Simulation summary

HSE06 predicts that interstitial H (H$_\text{i}$) diffusion in rutile GeO$_2$ (P4$_2$/mnm) (path: the lowest for long-range travel along one line, charge +1) (remark: not checked against measurements) has a lowest principal value of the saddle's elastic dipole less the ground state's orientation average (positive if it expands the crystal) of -3.9 eV, a middle principal value of the saddle's elastic dipole less the ground state's orientation average (positive if it expands the crystal) of -0.8 eV and a highest principal value of the saddle's elastic dipole less the ground state's orientation average (positive if it expands the crystal) of 2.7 eV.
r2SCAN predicts that titanium replacing silicon at the carbon-core 90° Shockley partial basal dislocation in SiC (P6$_3$mc) (4H polytype, Burgers vector 1/3⟨1-100⟩, line along ⟨11-20⟩, glide plane (0001), core structure: glide set, with the single-period reconstruction, one defect per 12.3 Å of line) (remark: this method missed its lab check in Si) has a binding energy to the dislocation (positive if they attract, charge 0) of 1.10 eV.
r2SCAN gives an O atom (bonded to 2 Ga and 1 Zn; 3.94 Å from the defect) at an O vacancy (charge +2; the missing O was bonded to 2 Ga and 1 Zn; nearest metals Ga at 2.3 Å, Ga at 2.8 Å, Zn at 3.4 Å and In at 4.0 Å) in amorphous InGaZnO$_4$ with a low mass density of 5.24 g cm⁻³ (remark: such values missed their lab check; a learned potential made the glass) a quadrupole coupling C_Q of ¹⁷O of 5.54 MHz and a field-gradient asymmetry η of 0.42.
rev-vdW-DF2 gives CCCC* dissociation into CCC* and C* on Rh(211) (remark: not checked against measurements) a reaction energy (each species adsorbed separately) of -0.30 eV.
PBE0-D3(BJ)//ωB97X-D3(BJ) predicts that the gas-phase electron–SnI$_4$ collision process yielding the SnI$_3$⁺ fragment ion, a neutral I atom and 2 free electrons (remark: not checked against measurements) has a thermochemical threshold energy at 0 K of 9.97 eV.
HISS gives fluorine substituting for oxygen in amorphous indium zinc oxide with In:Zn = 1:1 (site-averaged) (remark: a learned potential made the glass; not checked against measurements) a reaction energy of filling the O vacancy (negative if favourable) (from ½F2, charge +2 when empty and +1 when filled, Fermi level at the conduction band minimum) of -4.98 eV.
HISS predicts that Ta in an interstitial position in monoclinic HfO$_2$ (M$_{tot}$ = 0 μ_B at q = +1, M$_{tot}$ = 1 μ_B at q = 0) (remark: a lower electronic state was found; such values missed their lab check) has a vertical photoionization energy (electron release from charge 0) of 2.15 eV.
BEEF-vdW on rev-vdW-DF2 geometries predicts that an ordered monolayer of the alkyne C14H26 (Si-H* + R-C≡CH → Si-CH=CHR*, R = dodecyl) on Si(111):H (1 H per topmost Si) (molecular coverage 5.21 nm⁻², 2 per periodic cell) (remark: not checked against measurements) has a reaction energy per molecule (from the uncoated surface and the gas, negative if favourable) of -1.45 eV.
CCSD(T)//ωB97X-D3(BJ) gives the gas-phase dissociative ionization e⁻ + SbO(OH)2 → Sb(OH)2 + O⁺ + 2 e⁻ (remark: not checked against measurements) a thermochemical threshold energy at 0 K of 16.74 eV.
a collision-limit estimate on ωB97M(2)//PBE0-D3(BJ) predicts that the gas-phase reaction ZnMe(iPr) → ZnMe + iPr (remark: not checked against measurements) has a log10 of an upper bound on the high-pressure rate constant in s⁻¹ (200 °C) of -11.0, a log10 of an upper bound on the high-pressure rate constant in s⁻¹ (300 °C) of -5.8 and a log10 of an upper bound on the high-pressure rate constant in s⁻¹ (400 °C) of -2.2.
PBEsol ΔSCF on r2SCAN+rVV10 geometries gives a C atom (in C4H10AlO; bonded to 3 H and C; C-C 1.52 Å) of reacted AlMe2(OiPr) (split into C4H10AlO (on Ir and O) and CH3 (on O)) on p(2×2)-O/Ir(111) (0.25 ML, fcc hollow) (coverage 0.98 × 10¹⁴ cm⁻²) (remark: not checked against measurements; other products may be lower) a core-level C 1s binding-energy shift (relative to C bonded to 3 H and C in gaseous AlMe2(OiPr), after adding the adsorbate-free surface's work function) of -0.41 eV.
ωB97M-V//ωB97X-D3(BJ) gives gaseous ZrCl(OEt) (name: chloro(ethoxo)zirconium) (remark: a ground state's spin is unsure) a ground-state spin multiplicity of 3.
PBEsol gives the band of the Si-O stretch of O bonded to Hf and Si (mixed with the Hf-O stretch of O bonded to Hf and Si; one mode per cell) at the reacting site after the step O-H* + HfCl4 → O-HfCl3* + HCl on amorphous SiO$_2$ after drying (1.4 free OH/nm², with strained, exposed Si) (A$_{cell}$ = 1.5 nm²) (remark: not checked against measurements; one small patch, and a learned potential made the glass; the product may have lower forms) an infrared intensity (per cell, field normal to the surface) of 180 km/mol.
transition-state theory on optB88-vdW//r2SCAN+rVV10 (no better than guessing on published processes) gives the initial uptake of tricarbonyl(trimethylenemethane)ruthenium with no inhibitor on bare Co(0001) vs. a-SiO$_2$ (4.1 OH/nm²) (precursor supplied at 10 Pa) (remark: r2SCAN+rVV10 missed its lab check on sticking probabilities; first steps on ideal surfaces, not a film's selectivity; one patch of a glass that a learned potential made; the reference surface relaxed to a lower form; the slab has a lower form; this approach missed its lab check on selectivity; uptake on Co(0001) may be too high) a log10 of the uptake rate on Co(0001) over that on SiO2 (150 °C) of 4.6.
ωB97M-V/SMD//B3LYP-D4 gives the second transition state in the aqueous cleavage of the Ge-F bond of Ge(OH)3-F by water (3 further explicit waters, in pure water, associative path; at this point: H transfer) a Ge-F Wiberg bond order (bond to the leaving group) of 0.48, an intrinsic atomic orbital charge on the central Ge of 1.78 e and an intrinsic atomic orbital charge on the leaving F of -0.65 e.
PBE0-D3(BJ)//ωB97X-D3(BJ) predicts that the gas-phase dissociative electron attachment e⁻ + HfCl(NMe2)3 → HfCl(NMe2)2⁻ + NMe2 (remark: not checked against measurements) has a thermochemical threshold energy at 0 K of 3.69 eV.
transition-state theory on r2SCAN+rVV10 predicts that the reaction C4H10O3P* + H2 → BuPO3H2 + H* at a full inhibitor layer of butylphosphonic acid (bound by BuPO3H2 → PC4H10O3* + ½ H2; 5.4 per nm²) on clean (110) surface of tungsten (1.48 nm² surface unit cell, gas-phase pressure of 10 Pa) (remark: this method missed its lab check on layers' densities and losses) has a Arrhenius activation energy of the reaction from the adsorbed state (250 °C) of 1.46 eV, a log10 of the prefactor of the reaction from the adsorbed state in s⁻¹ (250 °C) of 13.0, a log10 of the rate constant of the reaction from the adsorbed state in s⁻¹ (250 °C) of -1.1, a log10 of the reverse rate constant in s⁻¹ (250 °C) of 9.7, a Arrhenius activation energy of desorption of the gaseous product (250 °C) of 1.88 eV and a log10 of the prefactor of desorption of the gaseous product in s⁻¹ (250 °C) of 22.2.
B3LYP-D4/C-PCM gives the second transition state in the aqueous oxidation of the Ge-Si bond of GeH2(OH)-SiH3 (a cluster model of SiGe) by H2O2 (3 further explicit waters, etchant at 1 mol/L, multistep oxidation; at this point: Ge-O forms, Ge-Si breaks, O-O breaks and 2 H transfers) a Ge-Si distance (bond to the leaving group) of 2.754 Å, a magnitude of the imaginary frequency of 320 cm-1, a Ge-O distance (forming bond) of 2.649 Å and an angle between the forming bond and the bond to the leaving group of 37 degrees.
ωB97M-V/SMD//B3LYP-D4 predicts that the aqueous reaction H2O + Si(OH)3(GeH3) → Si(OH)4 + GeH4 (undissociated molecules at 1 mol/L in pure water, no explicit solvent) (remark: checked against only a few measurements) has a Gibbs energy of reaction at 25 °C of -111.5 kJ/mol and an electronic energy of reaction of -97.9 kJ/mol.
r2SCAN+rVV10 gives Mo(NMe2)4 adsorbed on TiN(111), with a full layer of NH in the places of the next N (coverage 1.08 per nm², intact) (remark: not checked against measurements; an idealized termination) an adsorption energy (negative if bound) of -0.75 eV.
transition-state theory on ωB97M-V//r2SCAN+rVV10 predicts that the reaction [C4H9S]* + HfCl4 → Cl* + [C4H9S]HfCl3 at a full inhibitor layer of butanethiol (bound by BuSH + OH* → C4H9S* + H2O; 3.0 per nm²) on hydroxylated monoclinic ZrO2(-111), with 4.5 bridging OH per nm² (1.33 nm² cell, gas at 10 Pa) (remark: not checked against measurements; no saddle was found; the adsorbed product is only the whole precursor, with a bridging ligand; the products lie above the transition state; with estimated vibrations) has a log10 of the net rate per site in s⁻¹, ignoring competing reactions (150 °C) of -22.8, a log10 of the net rate per site in s⁻¹, ignoring competing reactions (250 °C) of -14.7 and a log10 of the net rate per site in s⁻¹, ignoring competing reactions (350 °C) of -9.2.
r2SCAN-D4/SMD//B3LYP-D4 gives F⁻-induced Si–O bond scission in the SiO$_2$ model cluster Si(OH)F$_2$-OSiH$_3$ in water (1 further explicit water, etchant at 1 mol/L, associative path) (remark: this method missed its lab check; with so few waters the separated reactants lie too high, so the etchant seems too reactive) a Gibbs energy of the reactant complex relative to the separated reactants (25 °C) of -29.5 kJ/mol, a Gibbs energy of the first transition state relative to the separated reactants (Si-F forms, 25 °C) of -13.8 kJ/mol, a Gibbs energy of the intermediate relative to the separated reactants (adduct, 25 °C) of -58.1 kJ/mol, a Gibbs energy of the second transition state relative to the separated reactants (Si-O breaks and H transfer, 25 °C) of 13.7 kJ/mol and a Gibbs energy of the product complex relative to the separated reactants (25 °C) of -50.5 kJ/mol.
a mean-field microkinetic model on RPBE//rev-vdW-DF2 (worse than guessing on published processes) predicts that thermal (plasma-free) ALD of Mo on Mo(110), MoOCl$_4$ + Si$_2$H$_6$ chemistry (doses: 10 Pa for 2 s then 100 Pa for 10 s, with 5 s purges) (remark: this model missed its lab check; some by-products' volatility is assumed; saturation is unsure, as dense layers rebuild the surface; no growth of Mo, with solid SiO2 favoured; that may be false, as this functional puts deposition too far uphill) has a net Mo growth per cycle (100 °C) of 0.00 atoms/nm², a net Mo growth per cycle (200 °C) of 0.00 atoms/nm², a net Mo growth per cycle (300 °C) of 0.00 atoms/nm² and a net Mo growth per cycle (400 °C) of 0.00 atoms/nm².
r2SCAN+rVV10 gives a short-circuited Al(001)/wurtzite AlN(0001)/Al(001) capacitor (8-cation-layer monodomain film, abrupt interfaces, face-centered cubic aluminum strained to match, polarization pointing from the first layer to the last) (remark: not checked against measurements; an electrode reconstructed) a density of states at the Fermi level in cation plane 7 of 0.0018 per eV per cation and a density of states at the Fermi level in cation plane 8 of 0.019 per eV per cation.
transition-state theory on rev-vdW-DF2//r2SCAN+rVV10 predicts that the reaction Cl* + H2 → H* + HCl on Cu(100), with half a layer of Cl in fourfold hollows (c(2×2)) (1.01 nm² surface unit cell, gas-phase pressure of 10 Pa) (remark: r2SCAN+rVV10 missed its lab check on barriers) has a log10 of the net rate per site in s⁻¹, ignoring competing reactions (150 °C) of -12.9, a log10 of the net rate per site in s⁻¹, ignoring competing reactions (250 °C) of -9.9, a log10 of the net rate per site in s⁻¹, ignoring competing reactions (350 °C) of -7.9 and a log10 of the net rate per site in s⁻¹, ignoring competing reactions (450 °C) of -6.5.
transition-state theory on r2SCAN+rVV10 predicts that the reaction O-H* + HfCpCl3 → O-Hf(C5H5)Cl2* + HCl (HfCpCl3 = trichloro(cyclopentadienyl)hafnium) on amorphous Al$_2$O$_3$ surface with an OH density of 7.2 nm⁻² (1.11 nm² surface unit cell, gas-phase pressure of 10 Pa) (remark: this method missed its lab check on sticking probabilities; a higher saddle may lie on the way; a lower path may exist; includes a surface proton's move; one patch of a glass that a learned potential made; other bonds change too; the slab has a lower form; with estimated vibrations) has a log10 of the net rate per site in s⁻¹, ignoring competing reactions (150 °C) of 3.2, a log10 of the net rate per site in s⁻¹, ignoring competing reactions (250 °C) of 4.1, a log10 of the net rate per site in s⁻¹, ignoring competing reactions (350 °C) of 4.0 and a log10 of the net rate per site in s⁻¹, ignoring competing reactions (450 °C) of 4.0.
DD-PBE0 predicts that one extra H2O molecule (intact or dissociated into two OH groups) in amorphous In-Ga-Zn-O (In:Ga:Zn = 1:1:4) (void-adjacent site average) (remark: a learned potential made the glass; not checked against measurements, and a related check on crystals missed) has an energy as two hydroxyls less that as the whole molecule of -0.70 eV.
r2SCAN+rVV10 gives Al$_{0.67}$Sc$_{0.33}$N (wurtzite), Ti content 6.25% of cation sites, compensating cation vacancies 2.08% of cation sites (zero external stress, random alloy modelled by one Al$_{28}$Sc$_{16}$Ti$_3$N$_{48}$ SQS) an effective coordination number of Al of 4.0, a mean bond length of Al of 1.906 Å, an effective coordination number of Sc of 4.1, a mean bond length of Sc of 2.088 Å, an effective coordination number of Ti of 4.1 and a mean bond length of Ti of 1.949 Å.
transition-state theory with Eckart tunneling on PW6B95-D3(BJ)//ωB97X-D3(BJ) predicts that the gas-phase ligand exchange TaBr5 + Si2H6 → TaHBr4 + SiH3SiH2Br (remark: not checked against measurements) has a log10 of the rate constant in cm³ molecule⁻¹ s⁻¹ (100 °C, high-pressure limit) of -23.2, a log10 of the rate constant in cm³ molecule⁻¹ s⁻¹ (200 °C, high-pressure limit) of -21.4, a log10 of the rate constant in cm³ molecule⁻¹ s⁻¹ (300 °C, high-pressure limit) of -20.2 and a log10 of the rate constant in cm³ molecule⁻¹ s⁻¹ (400 °C, high-pressure limit) of -19.3.
RPBE gives SrTiO$_3$ (Pm$\bar{3}$m) (cubic perovskite structure, in tension along [100], other stresses relaxed) (remark: in r2SCAN the structure is unstable, or nearly so, even before it's strained) a true tensile stress (at 30% tensile strain) of 17.8 GPa.
harmonic transition-state theory on RPBE//rev-vdW-DF2 predicts that the reaction TiCl* → Ti* + Cl* on Si-terminated TiSi(210) (axes b < c < a) (remark: the saddle has no imaginary mode on a rigid slab) has a log10 of the forward rate constant in s⁻¹ (200 °C) of 2.1, a log10 of the forward rate constant in s⁻¹ (300 °C) of 4.2 and a log10 of the forward rate constant in s⁻¹ (400 °C) of 5.6.
PBEsol gives polar orthorhombic (Pca21) ZrO2 with Ce on 6.25% of the cation sites (clamped to the polar phase's (001) plane at +1% biaxial strain, in its own lowest orientation, one quasi-random Zr30Ce2O64 cell) (remark: not checked against measurements) an energy relative to the polar Pca21 film of -3.9 meV per formula unit.